First-principles data

1. HgZnSSe in R3m: PET-OMat-S (machine-learned potential) (remark: without LO-TO splitting) ω_max(Γ) 277 1/cm
2. Co4InBi in P-6m2, at 6 GPa: GGA-PBEsol lattice parameter a 4.257 angstrom, c 5.133 angstrom, calculated density 11.54 g/cc, average nearest-neighbor distance 2.455 angstrom, shortest bond length from Co to its first coordination sphere 2.451 angstrom, distance from cobalt to the furthest atom in its first coordination sphere 2.800 angstrom
3. In₂Ga₂AsBi₃ in Imm2, 0.5 GPa: GGA-PBE mean density of states in a window of roughly ±0.2 eV centred on E_F 0.535 states/eV per atom
4. intermetallic Fe₃Rh in R-3m: MACE-MPA-0 (machine-learned potential) (remark: without LO-TO splitting) ω_max(Γ) 279 1/cm